## Ag2ZnGeTe4 (I-4), Ga replacing Ge, 1 out of 4
r2SCAN results
cell length a: 6.318 Å
lattice constant c: 12.20 Å
avg. dopant–NN distance (4 neighbors): 2.630 Å
ΔV/V (per-atom volumes): -0.351 %

## SrY3Zn4 (P4/mmm), neutral Y vacancy (site 3 of 3), 32-atom cell, from the pure elements
PBEsol results
ΔEf: 2.10 eV

## AlB2-type VB2 (P6/mmm), S substituting for B, 1 in 16
GAM results
substitution energy E_sub: 6.88 eV

## KNa2VO4 (I-42m), Ba replacing Na, 1 out of 8
HSE06 results
computed largest Eg near the Fermi energy: 4.673 eV
computed HOMO-LUMO energy gap ΔEHL: 0.000 eV
cell spin magnetic moment: 1 μB
maximum spin magnetic moment on a single atom: 0.260 μB

## Ga4Se3S (Pmc21), sheet, 2-layer
r2SCAN+D3(BJ) results
remark: doubtful
ionisation energy: 5.90 eV

## Pd5SnP (P4/mmm), In substituting for Sn, 1 in 4
HSE06 results
DOS near EF (about ±0.4 eV): 0.280 states/eV per atom

## Ni4AgAl5 (P4/mmm)
MACE-MPA-0 (machine-learned potential) results
shear modulus (VRH average): 53.35 GPa
E_Hill: 141.8 GPa
elastic tensor component C11: 193.6 GPa
elastic tensor component C12: 114.7 GPa
elastic tensor component C13: 116.1 GPa
elastic tensor component C33: 168.0 GPa

## ZrTi2O6 (C2), neutral Zr interstitial, 36-atom cell
HSE06 results
computed largest Eg near the Fermi energy: 3.852 eV
computed HOMO-LUMO energy gap ΔEHL: 0.794 eV